First-principles data

## reaction Rh(C2H4)2(acac)* → Rh(C2H4)2* + acac* on Rh(111) precovered with 10.2 O per nm², 1.57 nm² cell, acac: acetylacetonate
rev-vdW-DF2 results
remark: this method missed its lab check on clean surfaces' barriers
TS energy vs. gas-phase reactant: 0.23 eV

## Hf0.5Zr0.5O2:La,P (3.12 and 3.12 cat%, respectively) in the monoclinic P21/c phase, zero external stress, random alloy modelled by one Hf15Zr15LaPO64 SQS
PBEsol results
remark: not checked against measurements
calculated Eg (counting any defect levels): 3.8 eV